Calculated properties

According to spin-polarised G0W0@r²SCAN (with r²SCAN+U's spin-orbit coupling added), CuV2O6 [P-1] (start: r²SCAN) has a G0W0 quasiparticle band gap including spin-orbit coupling (r2SCAN starting point) of 2.61 eV, a conduction band edge spin splitting (r2SCAN+G0W0 with SOC) of 0.91 eV and an energy of the lowest unoccupied d level above the conduction band minimum (G0W0 on r2SCAN, with SOC) of 0.00 eV.